First-principles data

YNiAl (P$\bar{6}$2m, no. 189); PET-OMat-S (machine-learned potential); cell volume per atom: 18.2 Å³ per atom
zinc blende ZnSe (F$\bar{4}$3m, no. 216), -1.2% uniaxial strain along [110]; GLLB-SC; electron effective mass: 0.12 m₀ [experimental value: unstrained ZnSe (F-43m): electron mass 0.14 m_e (298 K)]
Ga$_6$BAs$_3$Sb$_4$ (R3m, no. 160); PET-OMat-S (machine-learned potential); cell volume per atom: 25.6 Å³ per atom
CuInO2 (R3m); r²SCAN (remark: doubtful: it includes the strain energy of another functional's geometry); formation energy: -1.01 eV atom⁻¹
YSc$_4$GaN$_6$ (Cmmm, no. 65), +1.6% biaxial strain in the (010) plane; HSE03; calculated bandgap energy: 1.10 eV
GaAl$_6$NAs$_6$ (Imm2, no. 44); PBE; ρ$_{calc}$: 3.913 g/cm3; mean nearest-neighbour (NN) spacing: 2.376 Å; lattice parameter along the a axis: 3.936 Å; lattice parameter b: 3.936 Å; lattice parameter c: 38.09 Å; average distance from the N site to its 4 nearest neighbors: 2.095 Å
Tl$_3$AsSe$_2$S (Cm, no. 8), -0.8% uniaxial strain along [001]; PBE; hole effective mass (harmonic mean over directions): 0.451 m₀; total energy per atom referenced to zero strain: 0.115 meV per atom; uniaxial stress (tension positive): -0.146 GPa
Al$_2$PSb (P4/mmm, no. 123), at 6 GPa; optB88-vdW; cell volume per atom: 19.6 Å³ per atom